## Rb$_{2}$P$_{3}$N$_{3}$ [Fmmm]
GGA-PBEsol results
remark: doubtful: two programs disagree under PBEsol
mixing energy relative to RbN$_{3}$ and RbP$_{3}$ in the I4/mcm structure: 141.7 meV per atom